With DD-PBE0, we obtain for interstitial hydrogen in amorphous gallium tin oxide (Ga:Sn = 1:1) (site mean) (remark: a learned potential made the glass; leaves out levels buried in the valence band, so may be too shallow) a filled Kohn-Sham defect level of H relative to the conduction band minimum (CBM) in the -1 charge state of -2.93 eV.